r2SCAN+rVV10 with HSE06 band edges run on Zn(0001)/α-In₂Se₃ monolayer (tetrahedral In down) (remark: this method failed a lab check: a barrier's change between two contacts, against spectra) finished: electron barrier height = 0.247 eV, hole barrier height = 1.29 eV
r2SCAN+rVV10 with HSE06 band edges run on α-GaGeTe(0001) covered by face-centered cubic Rh(111) (remark: this method failed a lab check: a barrier's change between two metals on one substrate) finished: electron barrier height = 0.515 eV, hole barrier height = 0.289 eV
r2SCAN+rVV10 with HSE06 band edges run on monoclinic ScTaO₄(010) covered by hexagonal Ru₇B₃(101̄0) (remark: this method failed a lab check: a barrier's change between two metals on one substrate) finished: electron barrier height = 1.77 eV, hole barrier height = 4.02 eV
r2SCAN with HSE06 band edges run on Cr₃Ge/Ge(110) stack finished: electron barrier height = 0.530 eV, hole barrier height = 0.123 eV
r2SCAN+rVV10 with HSE06 band edges run on orthorhombic Ag₂SO₄(001) covered by 3C-Ag(111) (remark: this method failed a lab check: a barrier's change between two metals on one substrate) finished: electron barrier height = 1.45 eV, hole barrier height = 1.72 eV
r2SCAN+rVV10 with HSE06 band edges run on monolayer phosphorene on Zn(10-10) (remark: this method failed a lab check: a barrier's change between two contacts, against spectra) finished: electron barrier height = 0.389 eV, hole barrier height = 1.13 eV
r2SCAN+rVV10 with HSE06 band edges run on normal spinel MgIn₂S₄(100) covered by cubic Cu₃Au(100) (remark: this method failed a lab check: a barrier's change between two metals on one substrate) finished: electron barrier height = 0.388 eV, hole barrier height = 2.34 eV
r2SCAN+rVV10 with HSE06 band edges run on Fm-3m NiSi2(111) on P63/m Sr3GaN3(0001) (remark: this method failed a lab check: a barrier's change between two metals on one substrate) finished: electron barrier height = -0.639 eV, hole barrier height = 2.06 eV
r2SCAN+rVV10 with HSE06 band edges run on tetragonal Cu₂ZnSiTe₄(001) covered by hexagonal NbN(101̄2) (remark: this method failed a lab check: a barrier's change between two metals on one substrate) finished: electron barrier height = 0.445 eV, hole barrier height = 0.433 eV
r2SCAN+rVV10 with HSE06 band edges run on P63/mmc Mg(0001) on Pmn21 Cu2ZnSiS4(010) (remark: this method failed a lab check: a barrier's change between two metals on one substrate) finished: electron barrier height = 0.980 eV, hole barrier height = 1.72 eV
r2SCAN with HSE06 band edges run on Be/InP(100) stack (remark: this method failed a lab check: a barrier's change between two contacts on one III–V crystal; this method failed a lab check: a barrier's change between two nitrides or other such compounds on Si or Ge) finished: electron barrier height = 0.0789 eV, hole barrier height = 1.26 eV
r2SCAN+rVV10 with HSE06 band edges run on monoclinic ZrO₂(110) covered by 3C-Ag(100) (remark: this method failed a lab check: a barrier's change between two metals on one substrate) finished: electron barrier height = 1.82 eV, hole barrier height = 3.38 eV
r2SCAN+rVV10 with HSE06 band edges run on Fm-3m HfN(100) on Fd-3m Ca2Ta2O7(100) (remark: this method failed a lab check: a barrier's change between two metals on one substrate) finished: electron barrier height = 0.435 eV, hole barrier height = 3.28 eV
r2SCAN+rVV10 with HSE06 band edges run on monoclinic SrSiO₃(100) covered by monoclinic Cu₆Sn₅(001), coincidence cell 2 (remark: this method failed a lab check: a barrier's change between two metals on one substrate) finished: electron barrier height = 2.78 eV, hole barrier height = 3.67 eV
r2SCAN with HSE06 band edges run on PdGe/CdSe(0001) stack (remark: this method failed a lab check: a barrier's change between two contacts on one III–V crystal; this method failed a lab check: a barrier's change between two nitrides or other such compounds on Si or Ge) finished: electron barrier height = 0.0183 eV, hole barrier height = 1.40 eV
r2SCAN+rVV10 with HSE06 band edges run on Au(111) on Ti-ended CaTiO3(010) (orthorhombic perovskite structure) finished: electron barrier height = 0.895 eV
r2SCAN with HSE06 band edges run on NbSi₂/InAs(100) stack (remark: this method failed a lab check: a barrier's change between two contacts on one III–V crystal; this method failed a lab check: a barrier's change between two nitrides or other such compounds on Si or Ge) finished: electron barrier height = -0.328 eV, hole barrier height = 0.577 eV
r2SCAN+rVV10 with HSE06 band edges run on orthorhombic Sb₂Se₃(100) covered by body-centered cubic W(111) (remark: this method failed a lab check: a barrier's change between two metals on one substrate) finished: electron barrier height = 0.911 eV, hole barrier height = 0.430 eV
r2SCAN+rVV10 with HSE06 band edges run on cubic NbRuSb(100) covered by cubic HfN(100) (remark: this method failed a lab check: a barrier's change between two metals on one substrate) finished: electron barrier height = 0.324 eV, hole barrier height = 0.670 eV
r2SCAN+rVV10 with HSE06 band edges run on P63/mmc Re(10-10) on R-3m LaSb5O12(10-11) (remark: this method failed a lab check: a barrier's change between two metals on one substrate) finished: electron barrier height = 1.03 eV, hole barrier height = 3.67 eV
r2SCAN+rVV10 with HSE06 band edges run on tetragonal PbTiO₃(100) covered by tetragonal ZrSiSe(001) (remark: this method failed a lab check: a barrier's change between two metals on one substrate) finished: electron barrier height = 1.77 eV, hole barrier height = 1.09 eV
r2SCAN+rVV10 with HSE06 band edges run on orthorhombic LiC(101) covered by tetragonal NbAs(103) (remark: this method failed a lab check: a barrier's change between two metals on one substrate) finished: electron barrier height = 1.81 eV, hole barrier height = 2.83 eV
r2SCAN+rVV10 with HSE06 band edges run on Fm-3m Al(111) on P212121 As2O5(101) (remark: this method failed a lab check: a barrier's change between two metals on one substrate) finished: electron barrier height = 0.0798 eV, hole barrier height = 3.71 eV
r2SCAN+rVV10 with HSE06 band edges run on BeAl₂O₄(100) (olivine structure) with a Sn(100) overlayer finished: electron barrier height = 4.97 eV
r2SCAN+rVV10 with HSE06 band edges run on monoclinic Al₂O₃(100) covered by cubic AuZn(110) (remark: this method failed a lab check: a barrier's change between two metals on one substrate) finished: electron barrier height = 2.98 eV, hole barrier height = 3.66 eV
r2SCAN+rVV10 with HSE06 band edges run on P63/mmc Tm(10-10) on P-3m1 Pr2O3(01-11) (remark: this method failed a lab check: a barrier's change between two metals on one substrate; 4f levels left out) finished: electron barrier height = 0.990 eV, hole barrier height = 4.21 eV
r2SCAN+rVV10 with HSE06 band edges run on cubic CaO(100) covered by cubic HfC(100), coincidence cell 2 (remark: this method failed a lab check: a barrier's change between two metals on one substrate) finished: electron barrier height = 2.78 eV, hole barrier height = 2.54 eV
r2SCAN+rVV10 with HSE06 band edges run on cubic SrCl₂(111) covered by monoclinic Cu₆Sn₅(110), coincidence cell 2 (remark: this method failed a lab check: a barrier's change between two metals on one substrate) finished: electron barrier height = 2.32 eV, hole barrier height = 4.33 eV
r2SCAN+rVV10 with HSE06 band edges run on CoAl(110) on Al2O3(01−12) (corundum structure) finished: electron barrier height = 3.92 eV
r2SCAN+rVV10 with HSE06 band edges run on Fm-3m Au(110) on P63mc CdS(10-10) (remark: this method failed a lab check: a barrier's change between two metals on one substrate) finished: electron barrier height = 0.482 eV, hole barrier height = 1.71 eV [expt.: Au on CdS: Schottky barrier for electrons = 0.78 eV (n-type, vacuum-cleaved surface, photoelectric)]
r2SCAN with HSE06 band edges run on PtSi on Si(001), with segregated In (remark: this method failed a lab check: a barrier's change on adding atoms) finished: electron barrier height = 0.779 eV, hole barrier height = 0.340 eV
r2SCAN+rVV10 with HSE06 band edges run on orthorhombic Ba₃P₄(110) covered by face-centered cubic Au(110) (remark: this method failed a lab check: a barrier's change between two metals on one substrate) finished: electron barrier height = 0.437 eV, hole barrier height = 0.634 eV